Simulation summary

According to PBEsol on HSE06 geometries, a N interstitial defect complexed with a C self-interstitial in 4H-carborundum (space group P6_3mc, #186) (4H polytype, charge 0, spin 1/2, about C1 symmetry, nucleus: C with 4 Si at 1.82 to 1.91 Å, 2.83 Å from the atom with the most spin) (remark: this charge is never the stable one) has an A_iso(¹³C) of 36.3 MHz, a b(¹³C) (where A∥ = a + 2b) of 3.79 MHz and a ∫(ρ↑ − ρ↓) dV over the atom's Voronoi cell of 0.039 electrons.